DFT results

- UReB3 (P63/mmc): r2SCAN field gradient Vzz (Re) -8.84 ×10²¹ V/m², field gradient's asymmetry (Re) 0.04, quadrupole coupling size (Re) 414 MHz, highest NQR line (Re) 124 MHz, field gradient Vzz (B) 0.62 ×10²¹ V/m², field gradient's asymmetry (B) 0.10
- CsAlP2SeS6 (C2): r²SCAN+rVV10 electrons per atom (filled shells, Cs 5p) 6.0, band centre from the valence band top (filled shells, Cs 5p) -7.26 eV, electrons per atom (filled shells, Al 3p) 1.7, electrons per atom (filled shells, P 3p) 2.8, electrons per atom (filled shells, Se 4p) 4.3, band centre from the valence band top (filled shells, Se 4p) -2.39 eV